We ran HISS on V4MoAl (P4/mmm, #123) (at p = 6 GPa) and found that its lowest ω_opt(Γ) (< 0 if imaginary) is 63.90 cm^-1.